Simulation summary

Within r2SCAN, Hf2Pd2Tl [P4/mbm] is found to have a volume per atom of 19.2 Å³/atom.
Within r2SCAN, tetragonal Bi2 Hf4 Si1 [I4/mcm] is found to have a volume per atom of 22.4 Å³/atom.